Relaxed structures from a DFT study of the reaction SiH3Cl* → SiH3* + Cl* on Si-terminated C54-TiSi2(111) precovered with 5.9 I per nm²

They can include metastable forms and reference structures, such as a clean host or a free molecule. Learned potentials proposed many of the starting structures, and made any amorphous part.

A slab (I8Si48Ti24), relaxed in rev-vdW-DF2 with the first 30 atoms held:
80
Lattice="11.8869 0 0 -3.2621 11.4608 0 0 0 25" pbc="T T F"
Si 0.07 2.651 6
Si 6.014 2.651 6
Si 2.945 6.471 6
Si 8.889 6.471 6
Si -0.123 10.292 6
Si 5.82 10.292 6
Si 3.042 1.896 6.934
Si 8.986 1.896 6.934
Si -0.026 5.716 6.934
Si 5.917 5.716 6.934
Si 2.849 9.536 6.934
Si 8.792 9.536 6.934
Ti 5.072 0.384 7.256
Ti 11.016 0.384 7.256
Ti 2.004 4.204 7.256
Ti 7.947 4.204 7.256
Ti -1.065 8.024 7.256
Ti 4.879 8.024 7.256
Ti -0.968 3.448 8.19
Ti 4.975 3.448 8.19
Ti 1.907 7.269 8.19
Ti 7.85 7.269 8.19
Ti -1.162 11.089 8.19
Ti 4.782 11.089 8.19
Si 1.062 1.936 8.512
Si 7.005 1.936 8.512
Si 3.937 5.757 8.512
Si 9.88 5.757 8.512
Si 0.868 9.577 8.512
Si 6.812 9.577 8.512
Si 3.951 1.205 9.428
Si 9.914 1.206 9.435
Si 0.917 5.046 9.448
Si 6.85 5.017 9.45
Si 3.761 8.839 9.436
Si -2.154 8.871 9.437
Si 8.856 3.452 9.709
Si -0.157 7.291 9.735
Si 5.765 7.268 9.71
Si 2.691 11.101 9.723
Si 8.668 11.113 9.727
Si 2.918 3.468 9.758
Si -0.026 2.731 10.536
Si 5.867 2.67 10.501
Si 8.796 6.559 10.507
Si 5.709 10.351 10.492
Si 2.86 6.475 10.615
Si -0.211 10.307 10.61
Ti 1.999 1.153 11.14
Ti 7.935 1.166 11.1
Ti 4.903 4.947 11.13
Ti -1.101 4.998 11.066
Ti 1.826 8.769 11.123
Ti 7.728 8.815 11.077
Ti 4.966 0.363 11.992
Ti 10.89 0.42 11.982
Ti 7.908 4.203 11.975
Ti 1.905 4.285 12.005
Ti 4.779 7.961 11.978
Ti -1.18 8.127 11.991
Si 0.753 6.542 12.144
Si -2.309 10.354 12.138
Si 3.867 2.732 12.247
Si 9.905 2.727 12.152
Si 6.815 6.501 12.247
Si 3.714 10.311 12.262
Si 9.178 6.227 12.847
Si 6.037 10.054 12.835
Si 0.349 2.388 12.89
Si 6.16 2.564 12.851
Si 2.846 6.765 13.197
Si -0.207 10.577 13.194
I 5.913 7.299 14.689
I 2.866 11.158 14.678
I -1.699 7.472 14.847
I 7.607 3.579 14.878
I 1.228 3.739 14.871
I 7.125 11.339 14.857
I -0.82 11.111 15.64
I 2.235 7.235 15.659
